First-principles data

Within r2SCAN, V2ReH (I-4m2) is found to have a ρph(300 K) along the best-conducting direction (r2SCAN) of 10.06 μΩ-cm, a ratio of the largest to the smallest principal resistivity calculated with r2SCAN of 1.14, a Ziman resistivity ρe-ph at T = 77 K (r²SCAN) of 0.94 μΩ-cm, a r2SCAN phonon-limited TCR at 300 K of 0.399 % per K, a r2SCAN Drude scattering time τ at 300 K of 16.7 fs and an intraband plasma energy at the r2SCAN level of 5.29 eV.

Within r2SCAN, NdZn4 (Cmcm, orthorhombic) is found to have a ρph(300 K) along the best-conducting direction (r2SCAN) of 26.28 μΩ-cm, a ratio of the largest to the smallest principal resistivity calculated with r2SCAN of 1.26, a Ziman resistivity ρe-ph at T = 77 K (r²SCAN) of 6.00 μΩ-cm, a r2SCAN phonon-limited TCR at 300 K of 0.348 % per K, a τ_Drude(300 K) of 8.6 fs and an intraband plasma energy at the r2SCAN level of 4.33 eV.